Simulation summary

At the r2SCAN+rVV10 shifted to the HSE06 gap level, Cs3Sc2CrTe6 (C2/m, #12) shows a refractive index at long wavelengths of 2.79, an electronic permittivity of 7.79, a refractive index at 589 nm of 3.26, a birefringence at long wavelengths of 0.270, a birefringence at 589 nm of 0.421 and an onset of direct absorption at 1 per μm of 1.35 eV.

According to r2SCAN+rVV10, Tl2ZnI4 (P21, #4) has an electrons per atom (filled shells, Tl 6s) of 2.0, a band centre from the valence band top (filled shells, Tl 6s) of -3.90 eV, an electrons per atom (filled shells, Tl 6p) of 1.0, an electrons per atom (filled shells, Zn 3d) of 10, a band centre from the valence band top (filled shells, Zn 3d) of -6.23 eV and an electrons per atom (filled shells, I 5p) of 5.4.

At the DFT-r2SCAN level, Hf4TiRu5 (P4/mmm) shows an absorption of a small sphere in water (400 to 700 nm) of 9.3 μm²/μm³ and an absorption of a small sphere in water (700 to 1350 nm) of 4.2 μm²/μm³.

At the DFT-r2SCAN level, Sc8Ru2Zn (Imm2, #44) shows an energy of formation of -0.3 eV/atom.